| Crystal | Space group | Theory | Remark | Formation energy [eV/atom] |
|---|---|---|---|---|
| MnAg8 | I4/mmm | DFT-r2SCAN | not the ground state | 0.02 |
| Ta3Ti3Ge2Si | P-62m | r2SCAN+D3(BJ)+SOC | - | -0.61 |
| K2CrH5 | P4/mmm | WC | doubtful: it includes the strain energy of another functional's geometry | -0.24 |
| ordered Hg0.2Zn0.8Se0.8Te0.2 | Imm2 | PBEsol+D3(BJ) | - | -0.37 |
| Cu2GeSSe2 | Cmc2_1 | rev-vdW-DF2 | doubtful: it includes the strain energy of another functional's geometry | -0.24 |
| InGa3As4 | Pm | DFT-r2SCAN | - | -0.41 |
| YWN3 | Pm | DFT-PBEsol | - | -1.10 |
| TiNb2N3 | P6_3/mmc | DFT-PBEsol | - | -1.50 |